r²SCAN gives Au₃Sn₅Sb [P2/m] a zz component of the Sb electric-field-gradient tensor in its principal axis system of 7.25 ×10²¹ V/m², an electric field gradient asymmetry η at the antimony nucleus of 0.24, a magnitude of the Sb quadrupole coupling constant of 95.2 MHz and a highest pure quadrupole resonance frequency of antimony of 28.2 MHz.